DFT results

We ran r²SCAN on a neutral vacant titanium site (6-fold site) in Ti5Pt3 (P-4m2) (supercell of 32 atoms) and found that its DOS within ~0.4 eV of EF is 0.809 states/eV per atom. When the (110) surface of VPd2Ag (P4/mmm) (3.9 Å film) is calculated with GGA-PBEsol, the surface energy σ is 1.92 J m⁻². We ran r²SCAN+SOC on the (100) facet of HfNb2Ga2 (P4/mbm) (thickness t = 17.5 Å) and found that its surface energy σ is 2.64 J m⁻². We ran r²SCAN+rVV10 on a substitutional nickel impurity at the ruthenium site in BaLaRu2Ge2 (P4mm) (1 of 8 replaced) and found that its DOS within ~0.4 eV of EF is 0.634 states/eV per atom. When the (100) surface of Ag2CuInS4 (I-4) (8.4 Å film) is calculated with r²SCAN, the surface energy σ is 0.43 J m⁻². When Sc6AlGaO2 (Fmmm) is calculated with BEEF-vdW, the DOS within ~0.4 eV of EF is 0.614 states/eV per atom and the Sc3GaO–Sc3AlO mixing energy (Pmmm endmembers as reference) is 1.761 meV atom⁻¹. When NiGa5 (I4/mcm) is calculated with r²SCAN (remark: doubtful), the DOS within ~0.4 eV of EF is 0.232 states/eV per atom. When a substitutional indium impurity at the titanium site in AgMnTiS4 (Imma) (1 of 4 replaced) is calculated with r²SCAN (remark: doubtful: it includes the strain energy of another functional's geometry), the substitution energy E_sub is 2.82 eV. When a neutral vacant cadmium site (site 2 of 4) in Cd2HgS3 (Cm) (supercell of 36 atoms) is calculated with GGA-PBEsol, the mean outward relaxation of the nearest neighbours around the defect is -0.129 Å and the maximum host-atom displacement Δr_max is 0.158 Å. We ran r²SCAN on a substitutional ruthenium impurity at the gallium site in In3GaP4 (Pm) (1 of 4 replaced) and found that its a is 6.682 Å, its unit-cell parameter b is 4.108 Å, its unit-cell parameter c is 7.040 Å, its average bond length at the dopant site (4 nearest neighbors) is 2.303 Å and its change in average atomic volume is -0.662 %. We ran PET-OMAD-S (machine-learned potential) on LiAgScAlSe4 (I-4) and found that its formation energy is -0.99 eV atom⁻¹. We ran GGA-PBEsol on a neutral vacant cesium site in Cs2NiCl5 (I4mm) (supercell of 32 atoms) and found that its computed widest band gap in the vicinity of the Fermi level is 0.261 eV and its computed gap between the highest occupied and lowest unoccupied levels is 0.000 eV. We ran r²SCAN on a substitutional antimony impurity at the sulfur site (site 1 of 3) in copper thiophosphate (Pmn21) (1 of 16 replaced) and found that its substitution energy E_sub is 2.18 eV. When a neutral manganese antisite on the aluminum site in Al2MnWO8 (Cmmm) (supercell of 48 atoms) is calculated with r²SCAN, the mean outward relaxation of the nearest neighbours around the defect is 0.042 Å and the maximum host-atom displacement Δr_max is 0.079 Å. We ran GGA-PBEsol on a substitutional fluorine impurity at the chlorine site (3-fold site) in Na2Mn3Cl8 (R-3m) (1 of 16 replaced) and found that its computed widest band gap in the vicinity of the Fermi level is 1.655 eV and its computed gap between the highest occupied and lowest unoccupied levels is 1.655 eV. We ran HSE on the (110) facet of ZrRuFeSn (F-43m) (thickness t = 8.9 Å) and found that its max. atomic spin moment ms is 2.796 Bohr magnetons. When a 2D form of CdMn2Br6 (P-31m) (N = 2 layers) is calculated with HISS, the ionization potential is 7.89 eV. We ran r²SCAN+rVV10 on a 2D form of NiTa2F12 (P-1) (layer count 1) and found that its E_vac − E_CBM is 5.00 eV. When a substitutional bismuth impurity at the tellurium site (site 2 of 3) in Pb6SSe2Te3 (P1) (1 of 6 replaced) is calculated with r²SCAN (remark: doubtful: it includes the strain energy of another functional's geometry), the substitution energy E_sub is 1.73 eV. We ran GGA-PBEsol on CuZn2Al (Pmmn) and found that its formation energy is -0.07 eV atom⁻¹. When a neutral vacant lithium site in Rb2NaLiTe2 (P-4m2) (supercell of 24 atoms) is calculated with LDA, the net μ_spin per cell is 0.953 Bohr magnetons and the max. atomic spin moment ms is 0.180 Bohr magnetons. When the (110) surface of CaV3O8 (C2/m) (9.3 Å film) is calculated with r²SCAN+rVV10, the max. atomic spin moment ms is 0.622 Bohr magnetons. When substitutional bromine (site 2 of 2) in 4H-germanium (1 of 32 replaced) is calculated with r²SCAN (remark: doubtful: the cell, or its vacuum, may be too small for this result), the substitution energy E_sub is 1.54 eV. When the (001) facet of Zr2N (I41/amd) (thickness t = 11.9 Å) is calculated with GGA-PBEsol, the DOS within ~0.2 eV of EF is 0.538 states/eV per atom. We ran PET-OMat-S (machine-learned potential) on the (110) facet of Ti4Ru5Ga (P4/mmm) (thickness t = 4.3 Å) and found that its surface energy σ is 2.25 J m⁻². When the (010) facet of La4N2O3 (C2/m) (thickness t = 5.5 Å) is calculated with EV93, the computed smallest direct gap is 0.813 eV. We ran r²SCAN+SOC on the (110) facet of TaW2Mo (F-43m) (thickness t = 11.2 Å) and found that its DOS within ~0.2 eV of EF is 0.624 states/eV per atom. We ran rVV10 on a 2D form of Ti2STe3 (Pm) (layer count 1) and found that its cleavage energy is 0.41 J m⁻². In experiments on undoped LiNbO3 (R3c), the optical gap is 3.8 eV (single crystal, approximate, absorption edge at 330 nm). We ran r²SCAN+rVV10 on a substitutional gallium impurity at the niobium site in trigonal LN (1 of 8 replaced) and found that its computed widest band gap in the vicinity of the Fermi level is 2.740 eV and its computed gap between the highest occupied and lowest unoccupied levels is 0.738 eV. When Mg13Ag2 (P-1) is calculated with GGA-PBEsol, the DOS within ~0.4 eV of EF is 0.351 states/eV per atom. When the (11-20) facet of SrBeAsH (P3m1) (thickness t = 7.9 Å) is calculated with PBEsol+D3(BJ), the ionization potential is 4.19 eV. We ran GGA-PBEsol on the (001) facet of NiCr2S4 (C2/m) (thickness t = 15.4 Å) and found that its mean distance to the closest neighbouring atom is 2.213 Å, its film thickness (nucleus to nucleus) is 14.61 Å and its shortest interatomic distance d_min is 2.069 Å.